| Compound | Case | Functional | Remark | Result |
|---|---|---|---|---|
| a-HfO2 (6.7 OH/nm²) | reaction CH3O3S* + H2O → MeSO3H + OH* at a full inhibitor layer of methanesulfonic acid (bound by MeSO3H + OH* → CH3SO3* + H2O; 4.2 per nm²), simulation cell cross-section 1.19 nm² | r2SCAN+rVV10 | one patch of a glass that a learned potential made | Bader partial charge on the reacting H atom in the transition-state structure 0.65 e |
| amorphous Si3N4 with 4.3 NH2 and 4.3 NH per nm² | reaction N-H* + Mo(NMe2)4 → N-Mo(NMe2)3* + HNMe2 (Mo(NMe2)4 = tetrakis(dimethylamido)molybdenum), 1.16 nm² cell | r2SCAN+rVV10 | one patch of a glass that a learned potential made; the slab has a lower form | Bader partial charge on the reacting H atom in the transition-state structure 0.48 e; Bader partial charge on the reacting Mo atom in the transition-state structure 1.88 e |